Simulation summary

Within PBEsol ΔSCF on r²SCAN+rVV10 geometries, a C atom (in C7H13N2Zr; bonded to 3 H and N; one of 2 alike) of the adsorbed product of the step O-Zr(C5H5)(NMe2)2* + NH3 → O-Zr(C5H5)(NH2)(NMe2)* + HNMe2 (earlier: ZrCp(NMe2)3 binds at O-H and loses NMe2 as HNMe2) on OH-terminated α-cristobalite SiO2(101) bearing 4.9 single Si–OH groups per square nanometer (adsorbate coverage of 0.61 per nm²) (remark: its lab check passed, but had no case like this; the product may have lower forms) is found to have a core-level C 1s binding energy (from the vacuum level of the adsorbate-free surface, calibrated to one measured line) of 291.25 eV.